First-principles data

At the PBEsol ΔSCF on r²SCAN+rVV10 geometries level, a surface Hf atom (bonded to 6 O and H, and to C of the adsorbate; 1.8 Å below the adsorbate-free surface's top heavy atom) beside intact adsorbed AlHMe2 on hydroxylated monoclinic HfO2(-111), with 2.3 terminal OH and 2.3 bridging OH per nm² (coverage 0.76 per nm²) (remark: its lab check passed, but had no case like this; a bond of the surface opens; less sure for a transition metal in a compound) shows a Hf 4f7/2 chemical shift referenced to the substrate's own Hf 4f7/2 line of 0.08 eV.